Calculated properties

Task: estimate the r²SCAN result for trigonal InZnMoF<sub>6</sub> [P312] (remark: without LO-TO splitting).
Answer: maximum zone-center phonon frequency (no LO-TO splitting) 493 cm^-1

Q: What does rMS-RPBEl give for orthorhombic OsCuLa<sub>2</sub>Si<sub>6</sub> [Amm2] (remark: doubtful: it includes the strain energy of another functional's geometry)?
A: The energy relative to the composition-weighted average of LaCuSi<sub>3</sub> and LaOsSi<sub>3</sub> in their I4mm forms is -22.86 meV atom⁻¹.

Q: What does vdW-DF-cx give for LiAgAl2Se3Te [P1]?
A: The formation energy is -0.75 eV per atom.

Q: What does SCAN give for orthorhombic AlNa<sub>2</sub>I<sub>3</sub> [Immm]?
A: The average volume per atom is 34.6 Å3/atom.

Task: estimate the HSE result for rhombohedral LiCO<sub>3</sub> [R-3c].
Answer: theoretical energy gap 0.00 eV

Task: estimate the LDA result for hexagonal BiLiSr [P6<sub>3</sub>/mmc].
Answer: wavenumber of the lowest-lying optical phonon at the Brillouin zone centre (negative if imaginary) 49.61 cm^-1

Task: estimate the LDA result for rhombohedral Lu<sub>2</sub>CCl<sub>2</sub> [R-3m] (4.5 GPa).
Answer: theoretical direct band gap 0.677 eV

Q: What does SevenNet-l3i5 (machine-learned potential) give for trigonal TaW<sub>2</sub>Si<sub>2</sub>C<sub>5</sub> [P3m1]?
A: The isotropic shear modulus μ (Hill approximation) is 55.62 GPa, the aggregate Young's modulus Y (VRH) is 155.4 GPa, the stiffness matrix element C11 is 327.0 GPa, the stiffness matrix element C12 is 185.7 GPa, the stiffness matrix element C13 is 199.1 GPa and the stiffness matrix element C33 is 476.8 GPa.

Task: estimate the revTPSS result for TiCr3 [Immm].
Answer: theoretical energy gap 0.00 eV

Task: estimate the HSE result for hexagonal Al<sub>6</sub>Hf<sub>2</sub>Y [P6/mmm] (remark: without LO-TO splitting).
Answer: maximum zone-center phonon frequency (no LO-TO splitting) 433 cm^-1

Task: estimate the HSE result for orthorhombic Cd<sub>6</sub>S<sub>5</sub>Se [C222].
Answer: theoretical direct band gap 1.996 eV

Task: estimate the GGA-PBEsol result for hexagonal diplatinum silicide (remark: without LO-TO splitting).
Answer: maximum zone-center phonon frequency (no LO-TO splitting) 389 cm^-1

Task: estimate the r²SCAN result for rhombohedral Zn<sub>2</sub>HgMg<sub>2</sub>Te<sub>5</sub> [R3m].
Answer: CBM effective mass 0.11 m_0

Task: estimate the HSE result for monoclinic TiSn<sub>2</sub>S<sub>6</sub> [C2/m] (remark: doubtful: it includes the strain energy of another functional's geometry).
Answer: formation energy -0.70 eV per atom

Q: What does LDA give for tetragonal CuFe<sub>2</sub>MnN [P4/mmm]?
A: The electronic DOS in a window of about ±0.2 eV centered on the Fermi energy is 1.280 states/eV per atom, the spin polarization around the Fermi energy is -33.89 % and the largest atomic spin magnetic moment is 2.659 μB.

Q: What does LDA+SOC give for rhombohedral IrNaS<sub>2</sub> [R-3m]?
A: The harmonic mean of the directional hole effective masses is 0.978 m_0.